DFT results

[r²SCAN] Al₃As₈Ga₃In₂ (P3m1, #156), P3m1 order with 40% unlike pairs: volume = 24.2 Å³ per atom
[r2SCAN+rVV10] HfNbS₃Te (P3m1, #156), -0.75% uniaxial strain along [1-100]: mean ε_trans = 0.179 %
[HSE06] Cd₆Hg₂S₇Se (P3m1, #156): unit-cell parameter a = 4.200 angstrom, length of lattice vector c = 27.34 angstrom, density ρ = 5.483 g/cc, mean nearest-neighbour distance = 2.563 angstrom, shortest Cd–neighbor distance in the first coordination shell = 2.554 angstrom, maximum first-shell Cd–neighbour separation r_max = 2.619 angstrom
[BEEF-vdW] NbCo3 (R-3m) (remark: doubtful: it includes the strain energy of another functional's geometry): E_f = -0.14 eV atom⁻¹ [expt.: NbCo3 (phase not stated): formation enthalpy = -14.1 kcal/mol (298 K)]